HSE06-D3(BJ)//r2SCAN+rVV10 run on β-Si3N4(0001) terminated with 6.0 NH2/nm² and 6.0 NH/nm², etch step (*N)SiF3 + HCl(g) + H2O(g) → *NH + H2O(g) + SiClF3(g) (HCl breaking the last Si-N back bond, with H2O as the proton's relay; once the site has reacted with 2 HF; the site also has a dative bond), 1.50 nm² slab cell (remark: r2SCAN+rVV10 missed its lab check on barriers; a higher saddle may lie on the way; other bonds change too; the by-product is still bonded; the reference surface relaxed to a lower form; the saddle covers only a later part of the step; the saddle covers only part of the step) finished: reverse barrier (from the adsorbed products) = 1.02 eV
r2SCAN+rVV10 run on α-cristobalite SiO2(101) with 4.9 single silanols per nm², etch step (*O)3Si(CH3) + Cl(g) → (*O)3Si(CH2•) + HCl(g) (Cl• taking H), 1.63 nm² cell (remark: this method missed its lab check on barriers; semilocal DFT tends to lower or remove radicals' barriers; the product is barely a minimum) finished: reverse barrier (from the adsorbed products) = 0.03 eV
RPBE//r2SCAN+rVV10 run on bare Si(100), with buckled dimers (p(2×2)), reaction HfCp(NMe2)3 → Hf(C5H5)(NMe2)2* + NMe2* (dissociative adsorption), in-plane supercell area 1.18 nm² (remark: r2SCAN+rVV10 missed its lab check on barriers; a barrierless path may exist; a higher saddle may lie on the way; a lower path may exist; the saddle covers only a later part of the step; the saddle covers only part of the step) finished: reverse barrier = 0.68 eV
rev-vdW-DF2//r2SCAN+rVV10 run on Ge(110), with one F on each top Ge atom, etch step (*Ge)GeF3 + H(g) → *Ge• + GeHF3(g) (H• breaking the last Ge-Ge back bond; once the site has reacted with 2 F2), 1.36 nm² cell (remark: r2SCAN+rVV10 missed its lab check on barriers; a barrierless path may exist; other bonds change too; semilocal DFT tends to lower or remove radicals' barriers) finished: reverse barrier (from the adsorbed products) = 2.71 eV, overall barrier (largest rise from any state to a later one, desorption included) = 0.47 eV